DFT results

BaCaYAlO5 (Ima2); a learned potential, on a structure that the potential relaxed and DFT didn't; volume after relaxation with a machine-learning interatomic potential instead of DFT: 13.26 Å^3/atom; formation energy from a machine-learning potential on its own relaxed structure without DFT relaxation: -3.489 eV atom⁻¹; energy relative to competing phases from a machine-learning potential, on a geometry optimized with the potential but not with DFT: 50 meV/atom
BeGe2P2 (C2); r²SCAN+rVV10; D_calc: 3.91 g/cm³; E_compound − E_competing phases: 26 meV/atom; cohesive energy (E_coh): 4.07 eV atom⁻¹
YSn (Cmcm); r2SCAN meta-GGA; compression modulus: 70 GPa
GeW2S6 (C2); r²SCAN+rVV10; formation energy per atom: -0.74 eV atom⁻¹
AlB (C2); r2SCAN meta-GGA; volume: 11.0 Å^3/atom
Pb2Tc3O8(20-1) surface (P2/m); r2SCAN meta-GGA; vacuum work function: 4.22 eV
Ru3P4 (P-6m2); r²SCAN+rVV10; D_calc: 6.74 g/cm³; E_compound − E_competing phases: 289 meV/atom; cohesive energy (E_coh): 5.27 eV atom⁻¹; total DOS at the Fermi energy: 0.48 per eV per atom
Al2HfS5 (P-1), nonmagnetic calculation; r²SCAN+rVV10; volume: 20.3 Å^3/atom
TiW2CoB3 (Cmcm), (041) surface, no spin; r2SCAN meta-GGA; γ_surf: 3.64 J/m²
MoBe4C3 (P6_3/mmc); r2SCAN meta-GGA; magnetization M: 0.00 μB per atom
BiV3O6 (Pbcm); r²SCAN+U+rVV10; maximum atomic magnetic moment μ_max: 1.50 μ_B; μ_0M_s: 0.21 T; min(E_non-FM) − EFM: -18 meV per magnetic atom
Li3Pm2TlSn(10-14) surface (R3m); r2SCAN meta-GGA; γ_surf: 0.83 J/m²